Within r2SCAN meta-GGA, tetragonal Ta₄Sb (space group I4/m) is found to have a Re εr at 633 nm wavelength of 9.0 and an Im(ε) at 633 nm of 22.

cubic Zr₄MoNi (space group F4̄3m) was studied in r2SCAN meta-GGA, where its Re εr at 633 nm wavelength equals -2.1 and its Im(ε) at 633 nm equals 24.

Pd3Pt2Sb (space group Cmmm) was studied in r2SCAN meta-GGA, where its Re εr at 633 nm wavelength equals -8.5 and its Im(ε) at 633 nm equals 23.

La2PdGa3Al4 (space group P-4m2) was studied in r2SCAN meta-GGA, where its Re εr at 633 nm wavelength equals -2.3 and its Im(ε) at 633 nm equals 28.

cubic PuSn₃ (space group Pm3̄m) was studied in r2SCAN meta-GGA, where its Re εr at 633 nm wavelength equals -17 and its Im(ε) at 633 nm equals 32.

tetragonal Mg₃Ir₅B₂ (space group P4/mbm) was studied in r2SCAN meta-GGA, where its Re εr at 633 nm wavelength equals -2.6 and its Im(ε) at 633 nm equals 11.

Within r2SCAN meta-GGA, tetragonal Ta₃VMo₄ (space group P4/mmm) is found to have a Re εr at 633 nm wavelength of -1.8 and an Im(ε) at 633 nm of 19.

Pd5AgAl6 (space group P2/m) was studied in r2SCAN meta-GGA, where its Re εr at 633 nm wavelength equals -5.7 and its Im(ε) at 633 nm equals 1.6.

Within r2SCAN+rVV10, rock-salt YBi (space group Fm-3m) is found to have a Re εr at 633 nm wavelength of 9.7 and an Im(ε) at 633 nm of 13.

Within r2SCAN+rVV10, rhombohedral Ac₄Ir₂S (space group R3̄m) is found to have a Re εr at 633 nm wavelength of -1.9 and an Im(ε) at 633 nm of 11.

cubic La₃Pd₃Bi₄ (space group I4̄3d) was studied in r2SCAN+rVV10, where its Re εr at 633 nm wavelength equals 8.4 and its Im(ε) at 633 nm equals 15.

Within r2SCAN meta-GGA, orthorhombic Zr₂Be₂Cd (space group Cmmm) is found to have a Re εr at 633 nm wavelength of 0.24 and an Im(ε) at 633 nm of 18.

Within r2SCAN meta-GGA, orthorhombic Ca₃Pd₃Cu (space group Cmcm) is found to have a Re εr at 633 nm wavelength of -4.2 and an Im(ε) at 633 nm of 12.

Within r2SCAN meta-GGA, orthorhombic Ca₃Cu₂Sb₃ (space group Cmcm) is found to have a Re εr at 633 nm wavelength of 9.4 and an Im(ε) at 633 nm of 10.

Within r2SCAN meta-GGA, monoclinic Y₆Ge₃Se₂S (space group C2/m) is found to have a Re εr at 633 nm wavelength of 4.8 and an Im(ε) at 633 nm of 10.

Within r2SCAN meta-GGA, monoclinic NbPd₂Au (space group Pm) is found to have a Re εr at 633 nm wavelength of 7.9 and an Im(ε) at 633 nm of 30.